{"formula": "PbC2N2S2", "sg": "C2/c, No. 15", "case": "neutral vacancy on the N sublattice, 28-atom host supercell", "xc": "LDA", "net μ_spin per cell [Bohr magnetons]": 0.999, "largest local spin magnetic moment μ_spin [Bohr magnetons]": 0.180}
{"formula": "K3CuC4N4", "sg": "R3c, No. 161", "case": "neutral Li interstitial, 24-atom host supercell", "xc": "LDA", "net μ_spin per cell [Bohr magnetons]": 0.999, "largest local spin magnetic moment μ_spin [Bohr magnetons]": 0.042}
{"formula": "ordered MoS0.25Se0.5Te1.25", "sg": "P3m1, No. 156", "case": "neutral vacancy on the Se sublattice (site 2 of 2), 36-atom host supercell", "xc": "rVV10", "remark": "doubtful", "net μ_spin per cell [Bohr magnetons]": 0.130, "largest local spin magnetic moment μ_spin [Bohr magnetons]": 0.031}
{"formula": "Ti3Sb", "sg": "I4/mmm, No. 139", "case": "Si incorporated on the Sb sublattice, sublattice concentration 1/9", "xc": "PBEsol", "remark": "doubtful", "net μ_spin per cell [Bohr magnetons]": 0.000}
{"formula": "KZnP", "sg": "P63/mmc, No. 194", "case": "Se incorporated on the P sublattice, sublattice concentration 1/8", "xc": "r2SCAN+rVV10", "remark": "doubtful", "net μ_spin per cell [Bohr magnetons]": 0.444, "largest local spin magnetic moment μ_spin [Bohr magnetons]": 0.026}
{"formula": "RbLiMoO4", "sg": "Cc", "case": "Cd substituting for Li, 1 in 4", "xc": "r2SCAN", "net μ_spin per cell [Bohr magnetons]": 1, "largest local spin magnetic moment μ_spin [Bohr magnetons]": 0.158}
{"formula": "H2MnP2O7", "sg": "C2/c, No. 15", "case": "Au incorporated on the Mn sublattice, sublattice concentration 1/4", "xc": "TASK", "remark": "doubtful: the moment doesn't fit the electron count, so bands are partly filled on this k-mesh", "net μ_spin per cell [Bohr magnetons]": 14.25, "largest local spin magnetic moment μ_spin [Bohr magnetons]": 4.583}
{"formula": "FrVTe2", "sg": "C2/c, No. 15", "case": "Cs incorporated on the Fr sublattice, 25% Cs substitution", "xc": "r2SCAN", "net μ_spin per cell [Bohr magnetons]": 8, "largest local spin magnetic moment μ_spin [Bohr magnetons]": 2.103}
{"formula": "Li3AlGa2O6", "sg": "C2/m, No. 12", "case": "neutral vacancy on the Li sublattice (site 2 of 2), 36-atom host supercell", "xc": "PBEsol", "net μ_spin per cell [Bohr magnetons]": 0.995, "largest local spin magnetic moment μ_spin [Bohr magnetons]": 0.090}
{"formula": "Sc2In3GaN6", "sg": "C2/m, No. 12", "case": "neutral vacancy on the In sublattice (site 2 of 2), 36-atom host supercell", "xc": "r2SCAN", "net μ_spin per cell [Bohr magnetons]": 3, "largest local spin magnetic moment μ_spin [Bohr magnetons]": 0.310}
{"formula": "Zr2TiGeO8", "sg": "I-4, No. 82", "case": "Ga incorporated on the Ge sublattice, sublattice concentration 1/4", "xc": "PBEsol", "remark": "doubtful: the moment doesn't fit the electron count, so bands are partly filled on this k-mesh", "net μ_spin per cell [Bohr magnetons]": 0.550, "largest local spin magnetic moment μ_spin [Bohr magnetons]": 0.032}
{"formula": "chalcopyrite CuInTe2", "case": "Ta incorporated on the In sublattice, sublattice concentration 1/8", "xc": "r2SCAN", "net μ_spin per cell [Bohr magnetons]": 2, "largest local spin magnetic moment μ_spin [Bohr magnetons]": 1.265}
{"formula": "YSO", "sg": "Cmce", "case": "neutral Cu interstitial, 36-atom cell", "xc": "HSE06", "remark": "doubtful", "net μ_spin per cell [Bohr magnetons]": 0.000, "largest local spin magnetic moment μ_spin [Bohr magnetons]": 0.000}
{"formula": "SrPS3", "sg": "P21/c, No. 14", "case": "Sb incorporated on the S sublattice (site 1 of 3), sublattice concentration 1/24", "xc": "r2SCAN+D4", "net μ_spin per cell [Bohr magnetons]": 1, "largest local spin magnetic moment μ_spin [Bohr magnetons]": 0.279}
{"formula": "Mg2BiAsO6", "sg": "Cmcm", "case": "P substituting for O (3-fold site), 8.33% P", "xc": "LDA", "remark": "doubtful: the k-mesh, or the interpolation on it, may be too coarse", "net μ_spin per cell [Bohr magnetons]": 0.500, "largest local spin magnetic moment μ_spin [Bohr magnetons]": 0.395}
{"formula": "FrCuCl3", "sg": "C2/c, No. 15", "case": "Br incorporated on the Cl sublattice (5-fold site), sublattice concentration 1/18", "xc": "PBEsol", "net μ_spin per cell [Bohr magnetons]": 6, "largest local spin magnetic moment μ_spin [Bohr magnetons]": 0.510}
{"formula": "chalcopyrite ZnSnAs2", "case": "vanadium incorporated on the Zn sublattice, sublattice concentration 1/8", "xc": "PBEsol", "remark": "doubtful: the moment doesn't fit the electron count, so bands are partly filled on this k-mesh", "net μ_spin per cell [Bohr magnetons]": 2.707, "largest local spin magnetic moment μ_spin [Bohr magnetons]": 1.918}
{"formula": "Sr2NH", "sg": "R-3m, No. 166", "case": "neutral vacancy on the Sr sublattice, 28-atom host supercell", "xc": "PBEsol", "net μ_spin per cell [Bohr magnetons]": 2, "largest local spin magnetic moment μ_spin [Bohr magnetons]": 0.491}
{"formula": "SrCa2CuF8", "sg": "P-1, No. 2", "case": "neutral H interstitial, 36-atom host supercell", "xc": "r2SCAN", "net μ_spin per cell [Bohr magnetons]": 2, "largest local spin magnetic moment μ_spin [Bohr magnetons]": 0.632}
{"formula": "RbBaBr3", "sg": "Pmmn", "case": "Ca substituting for Rb, 1 in 6", "xc": "r2SCAN+rVV10", "net μ_spin per cell [Bohr magnetons]": 1, "largest local spin magnetic moment μ_spin [Bohr magnetons]": 0.079}
{"formula": "2H-InAs", "case": "Ta incorporated on the In sublattice, 4.17% Ta substitution", "xc": "PBEsol+SOC", "remark": "doubtful: the moment doesn't fit the electron count, so bands are partly filled on this k-mesh", "net μ_spin per cell [Bohr magnetons]": 1.727, "largest local spin magnetic moment μ_spin [Bohr magnetons]": 0.852, "maximum magnitude of the site-projected orbital moment [Bohr magnetons]": 0.152}
{"formula": "SrCoO6At", "sg": "P312, No. 149", "case": "neutral H interstitial, 27-atom host supercell", "xc": "PBEsol", "net μ_spin per cell [Bohr magnetons]": 1, "largest local spin magnetic moment μ_spin [Bohr magnetons]": 0.582}
{"formula": "Rb2H2SeO2Cl4", "sg": "Cmc21, No. 36", "case": "N incorporated on the O sublattice (3-fold site), sublattice concentration 1/8", "xc": "HSE06", "net μ_spin per cell [Bohr magnetons]": 1}
{"formula": "HfVSi2O7", "sg": "C2", "case": "neutral O vacancy (site 2 of 4), 33-atom cell", "xc": "r2SCAN+D3(BJ)-ATM", "net μ_spin per cell [Bohr magnetons]": 9, "largest local spin magnetic moment μ_spin [Bohr magnetons]": 2.405}